{"compound": "chalcopyrite CdSnAs₂", "space_group": "I-42d, #122", "system": "-0.8% biaxial strain in the (110) plane", "method": "MACE-MPA-0+D3(BJ) (machine-learned potential)", "atomic volume [A^3/atom]": 28.1}
{"compound": "Ag₂AlBTe₄", "space_group": "I-4, #82", "method": "DFT-PBEsol", "remark": "doubtful", "ε_s": 11.9}
{"compound": "Hf₄BN₃", "space_group": "Pm-3m, #221", "method": "DFT (r2SCAN)", "electron-phonon coupling constant λ": 0.593, "300 K electron mean free path [nm]": 6.553}
{"compound": "Al₄AsP₃", "space_group": "Pmm2, #25", "method": "DFT-PBEsol", "polycrystalline transverse sound velocity [km s⁻¹]": 4.028, "Debye characteristic temperature from elastic data [K]": 483.8}
{"compound": "SnGe₃Si₆", "space_group": "I-4m2, #119", "method": "vdW-DF2", "calculated E_gap [eV]": 0.44}
{"compound": "InGa₃Al₄As₈", "space_group": "R3m, #160", "method": "DFT-PBEsol", "compression modulus [GPa]": 68}
{"compound": "CsZn2", "space_group": "Imma", "method": "DFT (r2SCAN)", "density [g/cm3]": 3.834, "avg. NN distance r_NN [Å]": 2.882, "length of lattice vector a [Å]": 4.717, "b-axis length [Å]": 8.638, "unit-cell parameter c [Å]": 11.21, "average nearest-neighbor distance at the 4-coordinate Zn site [Å]": 2.699}
{"compound": "ilmenite-type ZnTiO3", "space_group": "R-3", "method": "DFT (r2SCAN)", "remark": "without LO-TO splitting", "highest phonon wavenumber at q = 0 (without LO–TO splitting) [cm⁻¹]": 705}
{"compound": "Co₃AsTe₄", "space_group": "I-42m, #121", "method": "DFT-PBEsol", "remark": "without LO-TO splitting", "highest phonon wavenumber at q = 0 (without LO–TO splitting) [cm⁻¹]": 270}
{"compound": "Ba₂SrMg₂As₄", "space_group": "C2/m, #12", "method": "DFT-PBEsol", "polycrystalline transverse sound velocity [km s⁻¹]": 2.396, "Debye characteristic temperature from elastic data [K]": 261.7}
{"compound": "Mo₂AlC", "space_group": "P6₃/mmc, #194", "system": "on the lattice of Ta2AlC", "method": "hybrid DFT (HSE06)", "calculated E_gap [eV]": 0.00}
{"compound": "SrCdSi", "space_group": "P6₃/mmc, #194", "system": "on the lattice of SrZnSi", "method": "hybrid DFT (HSE06)", "lowest zone-center optical phonon frequency (negative if imaginary) [cm⁻¹]": 78.70}
{"compound": "V₂AlZn₂", "space_group": "P1, #1", "method": "WC", "near-Fermi-level density of states (DOS, window half-width ≈ 0.4 eV) [states/eV per atom]": 0.769}
{"compound": "Hg2Cd3SSe4", "space_group": "Imm2", "method": "optB86b-vdW", "calculated E_gap [eV]": 0.00}
{"compound": "Ti₂WMoS₂Se₆", "space_group": "Pmm2, #25", "system": "-2% biaxial strain in the (010) plane", "method": "r2SCAN+D3(BJ)", "atomic volume [A^3/atom]": 19.9}
{"compound": "CdSiBr₆", "space_group": "R-3, #148", "method": "r2SCAN+D3(BJ)-ATM", "calculated E_gap [eV]": 1.63}